{"compound": "AsRh4Sn3", "space_group": "#146", "method": "DFT-r2SCAN", "average volume per atom [Å³ per atom]": 17}